Computed values

Formula, Symmetry, Functional, Remark, Magnetization M [μ_B/atom]
TaNb4C5, Immm, DFT-r2SCAN, -, 0.00
HgGeN₂, Pna2₁, DFT-r2SCAN, -, 0.00
CaHo₂ZrN₄, I-4m2, DFT-r2SCAN, 4f moments left out, 0.00
barium nickel tantalate (Ba₃NiTa₂O₉), P-3m1, r2SCAN+U, -, 0.00
Hf₂Ni₃As₃, Pnma, DFT-r2SCAN, -, 0.00
TaW₄, I4/m, DFT-r2SCAN, -, 0.00
thallium(III) selenide (Tl₂Se₃), C2/c, DFT-r2SCAN, -, 0.00
NaZnAs, P4/nmm, DFT-HSE06, -, 0.00